formula & space group & method & net magnetic moment [μB/atom] \\
\hline
CuB₃S₄ & P2₁/m & PBE & 0.0 \\